## TaRuCo2 (No. 139), biaxial ε∥ = +1.6%, (001) plane
DFT-PBEsol results
density of states within about 0.2 eV of the Fermi level: 0.947 states/eV per atom
mean Fermi velocity: 2.684 10⁵ m/s
energy relative to the unstrained cell: 9.319 meV/atom
mean in-plane stress, positive in tension: 7.141 GPa

## SrRu2GeAs (No. 42), chemically ordered, Fmm2
PET-OMAD-S (machine-learned potential) results
shear modulus (Hill average): 60.77 GPa
Young's modulus (Hill average): 150.1 GPa
highest zone-centre vibration of the computed cell: 281.5 cm⁻¹
energy relative to the I4mm order: 0.824 meV/atom
Poisson's ratio (Hill average): 0.235
longitudinal speed of sound in a polycrystal: 4.754 km/s

## W3As4 (No. 139), in the unit cell of W3Si4
rev-vdW-DF2 results
density of states within about 0.2 eV of the Fermi level: 0.466 states/eV per atom

## Pd2Ni2Al (No. 139)
DFT (r2SCAN) results
density of states within about 0.2 eV of the Fermi level: 0.677 states/eV per atom
spin polarisation near the Fermi level: -54.02 %
largest spin moment on one atom: 0.702 μB

## Ga2TeS (R3m), -2% uniaxial strain along [1-100]
PBEsol+D3 results
calculated band gap: 0.4 eV

## C3H9ClSn (No. 11)
HLE17 results
remark: doubtful
hole mass (harmonic mean over directions): 4.169 m_e

## GdOCl (No. 129), under uniaxial strain of -3% in the [001] direction
optB86b-vdW+U+SOC results
largest spin moment on one atom: 6.803 μB
largest orbital moment on one atom, in size: 0.009 μB

## CaGaAsO (P63mc)
DFT (r2SCAN) results
formation energy: -1.8 eV/atom

## Ag8In3 (No. 12)
DFT (LDA) results
density of states within about 0.4 eV of the Fermi level: 0.278 states/eV per atom

## FePSe4 (No. 12)
r2SCAN+rVV10 results
density of states within about 0.2 eV of the Fermi level: 0.081 states/eV per atom
spin polarisation near the Fermi level: -18.00 %
largest spin moment on one atom: 1.257 μB

## UPtSn (F-43m)
DFT-PBEsol results
calculated band gap: 0.0 eV

## trirutile Ta2VO6
SCAN results
remark: not the ground state
onset of strong absorption (10 per μm): 1.117 eV
reflectance at 589 nm: 14.61 %
refractive index at 589 nm: 1.821
extinction coefficient at 589 nm: 0.757
refractive index at 193 nm: 2.186
extinction coefficient at 193 nm: 1.303

## FeAlSi2 (No. 63), under uniaxial strain of +4.5% in the [001] direction
PET-OMat-S (machine-learned potential) results
volume: 13 Å³/atom

## dolomite-type MgCdC2O6, under uniaxial strain of -3% in the [11-20] direction
MACE-MPA-0 (machine-learned potential) results
energy relative to the unstrained cell: 4.554 meV/atom
uniaxial stress, positive in tension: -4.490 GPa

## Co4In3Sn2Sb (P3m1)
vdW-DF-C09 results
volume: 18 Å³/atom

## CoPt2Cu5 (No. 139)
MACE-MPA-0 (machine-learned potential) results
formation energy: 0.0 eV/atom

## NbPd2 (No. 71), biaxial ε∥ = +1.2%, (001) plane
DFT (r2SCAN) results
lattice constant a: 2.865 Å
lattice constant b: 3.971 Å
lattice constant c: 8.335 Å
density: 10.71 g/cm³
mean distance to the nearest neighbour: 2.777 Å
shortest distance from Nb to its first shell of neighbours: 2.777 Å

## ordered SnS1.5Se0.5 (No. 156), +3% (0001) biaxial strain, out-of-plane dimension fixed
rev-vdW-DF2 results
electron effective mass: 0.38 m_e

## Ag9Cu (No. 83), biaxial ε∥ = -3%, (100) plane
DFT-PBEsol results
volume: 16 Å³/atom

## SrPdNiSi5 (No. 44)
DFT-PBEsol results
formation energy: -0.3 eV/atom

## Pd5Ag4 (C2/m)
PET-OMAD-S (machine-learned potential) results
bulk modulus: 149 GPa

## SmFe2C2 (I4/mmm)
DFT-PBEsol results
lowest optical phonon at the zone centre (negative if imaginary): 107.0 cm⁻¹

## KHgH3 (No. 221)
vdW-DF3-opt2 results
bulk modulus: 45 GPa

## Ti5Fe (No. 65)
DFT (r2SCAN) results
bulk modulus: 134 GPa

## CsCl-type CaHg (No. 221)
DFT (LDA) results
bulk modulus: 49 GPa

## IrCo6Ti5 (No. 65)
HSE12 results
density of states within about 0.4 eV of the Fermi level: 0.305 states/eV per atom

## C4H7I2NS2 (No. 9), pressurized to 10 GPa
HISS results
remark: doubtful
electron effective mass: 2.31 m_e

## NbPt (No. 10), shear strain of +3.38% between the [001] and [010] directions
SevenNet-0 (machine-learned potential) results
energy relative to the unstrained cell: 2.939 meV/atom
shear stress: 1.676 GPa

## CaLa2IrO6 (No. 148)
GAM results
density of states within about 0.2 eV of the Fermi level: 0.522 states/eV per atom
spin polarisation near the Fermi level: -97.80 %
largest spin moment on one atom: 0.628 μB

## FeNi5Pd (No. 44)
SevenNet-0 (machine-learned potential) results
lowest optical phonon at the zone centre (negative if imaginary): 62.49 cm⁻¹

## Y2NiZn (No. 123)
HISS results
calculated band gap: 0.0 eV

## TaMn2Ga (No. 225)
AM05 results
volume: 13 Å³/atom